Simulation summary

r2SCAN gives the inner-shell 4f electrons of Au atoms in ScAu3 (Pmmn) (reference: gold, in space group 225) an EB referred to the Fermi level of 84.43 eV, a XPS chemical shift of 0.43 eV, a core-level shift in the initial-state approximation of 0.41 eV and a final-state relaxation component of ΔBE of 0.02 eV. r2SCAN predicts that the inner-shell 4f electrons of Ta atoms in Ti7TaN8 (Fm-3m) (reference: tantalum, in space group 229) has an EB referred to the Fermi level of 23.80 eV, a XPS chemical shift of 2.20 eV, a core-level shift in the initial-state approximation of 2.13 eV and a final-state relaxation component of ΔBE of 0.07 eV.